| compound | case | theory | remark | result |
|---|---|---|---|---|
| scission of surface-bound CHCCH into surface-bound CHC and CH on Ir(111) | - | harmonic transition-state theory on optB88-vdW//rev-vdW-DF2 | the same calculation in rev-vdW-DF2 missed its lab check on barriers | log₁₀ of the forward rate constant k$_{f}$ (s⁻¹) at 200 °C 0.1; log₁₀ of the forward rate constant k$_{f}$ (s⁻¹) at 300 °C 2.4; log₁₀ of the forward rate constant k$_{f}$ (s⁻¹) at 400 °C 4.0; log10 of the reverse rate coefficient in s⁻¹ per surface site at 300 °C, for unit coverages of the reacting species 1.1 |
| decomposition of adsorbed CCHCHCHCC to adsorbed CCHCHCHC and adsorbed atomic carbon on the Rh(111) surface | - | harmonic transition-state theory on optB88-vdW//rev-vdW-DF2 | the same calculation in rev-vdW-DF2 missed its lab check on barriers | log₁₀ of the forward rate constant k$_{f}$ (s⁻¹) at 200 °C 3.7; log₁₀ of the forward rate constant k$_{f}$ (s⁻¹) at 300 °C 5.3; log₁₀ of the forward rate constant k$_{f}$ (s⁻¹) at 400 °C 6.4; log10 of the reverse rate coefficient in s⁻¹ per surface site at 300 °C, for unit coverages of the reacting species 2.5 |
| decomposition of surface-bound CH$_{2}$ to surface-bound CH and hydrogen adatom on Ru(10$\bar{1}$5) | - | harmonic transition-state theory on r2SCAN+rVV10//rev-vdW-DF2 | the same calculation in rev-vdW-DF2 missed its lab check on barriers | log₁₀ of the forward rate constant k$_{f}$ (s⁻¹) at 200 °C 10.1; log₁₀ of the forward rate constant k$_{f}$ (s⁻¹) at 300 °C 10.7; log₁₀ of the forward rate constant k$_{f}$ (s⁻¹) at 400 °C 11.0; log10 of the reverse rate coefficient in s⁻¹ per surface site at 300 °C, for unit coverages of the reacting species 4.3 |
| MoO$_{2}$_ads → MoO_ads + O_ads on silicon-terminated tetragonal MoSi$_{2}$(112) | - | harmonic transition-state theory on RPBE//rev-vdW-DF2 | a much lower path may exist | log₁₀ of the forward rate constant k$_{f}$ (s⁻¹) at 200 °C -2.0; log₁₀ of the forward rate constant k$_{f}$ (s⁻¹) at 300 °C 0.6; log₁₀ of the forward rate constant k$_{f}$ (s⁻¹) at 400 °C 2.4; log10 of the reverse rate coefficient in s⁻¹ per surface site at 300 °C, for unit coverages of the reacting species 4.5 |
| the reaction MoO2Br2* → MoO2Br* + Br* on Mo(110) precovered with 10.7 O per nm² | 1.12 nm² cell | harmonic transition-state theory on RPBE//rev-vdW-DF2 | the layer rearranges into a higher form than its reference, and a lower one may exist; it may split as it lands; the layer has a lower arrangement that the search missed; the barrier may be too high, as the path starts above the reactants' lowest state | log₁₀ of the forward rate constant k$_{f}$ (s⁻¹) at 200 °C 5.9; log₁₀ of the forward rate constant k$_{f}$ (s⁻¹) at 300 °C 7.1; log₁₀ of the forward rate constant k$_{f}$ (s⁻¹) at 400 °C 8.0 |
| the reaction AlH3Cl* → AlH3* + Cl* on Cu(111) | - | harmonic transition-state theory on rev-vdW-DF2 | this method missed its lab check on barriers | log₁₀ of the forward rate constant k$_{f}$ (s⁻¹) at 200 °C 7.0; log₁₀ of the forward rate constant k$_{f}$ (s⁻¹) at 300 °C 8.1; log₁₀ of the forward rate constant k$_{f}$ (s⁻¹) at 400 °C 8.8; log10 of the reverse rate coefficient in s⁻¹ per surface site at 300 °C, for unit coverages of the reacting species 11.7 |
| decomposition of adsorbed SiH$_{3}$N(C(CH$_{3}$)(NCH$_{3}$))(CH$_{3}$) to adsorbed SiH$_{2}$N(C(CH$_{3}$)(NCH$_{3}$))(CH$_{3}$) and adsorbed H over the Ni/Si-terminated (111) surface of NiSi | - | harmonic transition-state theory on rev-vdW-DF2 | this method missed its lab check on barriers; the barrier may be too low, as DFT didn't follow the whole path; it probably has a faster way to split | log₁₀ of the forward rate constant k$_{f}$ (s⁻¹) at 200 °C 12.6; log₁₀ of the forward rate constant k$_{f}$ (s⁻¹) at 300 °C 12.7; log₁₀ of the forward rate constant k$_{f}$ (s⁻¹) at 400 °C 12.8; log10 of the reverse rate coefficient in s⁻¹ per surface site at 300 °C, for unit coverages of the reacting species 5.8; log10 of the reactive uptake coefficient per gas-surface collision at T = 300 °C 0.0 |
| the reaction AlCpCl* → AlCl* + (Cp)* on Al/Rh-terminated RhAl(110) | - | harmonic transition-state theory on r2SCAN+rVV10//rev-vdW-DF2 | the same calculation in rev-vdW-DF2 missed its lab check on barriers | log₁₀ of the forward rate constant k$_{f}$ (s⁻¹) at 200 °C 9.6; log₁₀ of the forward rate constant k$_{f}$ (s⁻¹) at 300 °C 10.3; log₁₀ of the forward rate constant k$_{f}$ (s⁻¹) at 400 °C 10.8; log10 of the reverse rate coefficient in s⁻¹ per surface site at 300 °C, for unit coverages of the reacting species 10.5 |
| cleavage of one Al–I bond in adsorbed Al(CH$_{3}$CH(CH$_{2}$)CH$_{3}$)I2 to give adsorbed Al(CH$_{3}$CH(CH$_{2}$)CH$_{3}$)I and I on Al-terminated Al$_{3}$Ta(110) | - | harmonic transition-state theory on rev-vdW-DF2 | this method missed its lab check on barriers | log₁₀ of the forward rate constant k$_{f}$ (s⁻¹) at 200 °C 9.6; log₁₀ of the forward rate constant k$_{f}$ (s⁻¹) at 300 °C 10.2; log₁₀ of the forward rate constant k$_{f}$ (s⁻¹) at 400 °C 10.6; log10 of the reverse rate coefficient in s⁻¹ per surface site at 300 °C, for unit coverages of the reacting species 11.8; log10 of the reactive uptake coefficient per gas-surface collision at T = 300 °C 0.0 |
| elementary step SiHI* + * → SiI* + H* on C54-TiSi$_{2}$(111) with Si termination | - | harmonic transition-state theory on RPBE//rev-vdW-DF2 | - | log₁₀ of the forward rate constant k$_{f}$ (s⁻¹) at 200 °C 8.0; log₁₀ of the forward rate constant k$_{f}$ (s⁻¹) at 300 °C 8.9; log₁₀ of the forward rate constant k$_{f}$ (s⁻¹) at 400 °C 9.5; log10 of the reverse rate coefficient in s⁻¹ per surface site at 300 °C, for unit coverages of the reacting species 10.5 |
| the reaction CH3C* → CH3* + C* on Mo/N-terminated β-Mo2N(001) | - | harmonic transition-state theory on RPBE//rev-vdW-DF2 | - | log₁₀ of the forward rate constant k$_{f}$ (s⁻¹) at 200 °C 6.2; log₁₀ of the forward rate constant k$_{f}$ (s⁻¹) at 300 °C 7.6; log₁₀ of the forward rate constant k$_{f}$ (s⁻¹) at 400 °C 8.6; log10 of the reverse rate coefficient in s⁻¹ per surface site at 300 °C, for unit coverages of the reacting species 5.8 |
| Al(N(CH3)2)2* + TiI4* → Al(N(CH3)2)2I* + TiI3* on the Al-terminated Al3Ti(110) surface | - | harmonic transition-state theory on r2SCAN+rVV10//rev-vdW-DF2 | the same calculation in rev-vdW-DF2 missed its lab check on barriers; may include the slab's own magnetism; the saddle is only one stage's, and another may be higher; DFT didn't follow the whole path | log10 of the forward rate constant in s⁻¹ at 200 °C, per site at unit coverages 9.3; log10 of the forward rate constant in s⁻¹ at 300 °C, per site at unit coverages 9.7; log10 of the forward rate constant in s⁻¹ at 400 °C, per site at unit coverages 10.1; log10 of the reverse rate coefficient in s⁻¹ per surface site at 300 °C, for unit coverages of the reacting species 8.1 |
| decomposition of surface-bound CH$_{2}$CHCH to surface-bound CHCHCH and hydrogen adatom on Co(0001) | - | harmonic transition-state theory on r2SCAN+rVV10//rev-vdW-DF2 | the same calculation in rev-vdW-DF2 missed its lab check on barriers | log₁₀ of the forward rate constant k$_{f}$ (s⁻¹) at 200 °C 7.8; log₁₀ of the forward rate constant k$_{f}$ (s⁻¹) at 300 °C 8.8; log₁₀ of the forward rate constant k$_{f}$ (s⁻¹) at 400 °C 9.5; log10 of the reverse rate coefficient in s⁻¹ per surface site at 300 °C, for unit coverages of the reacting species 8.2 |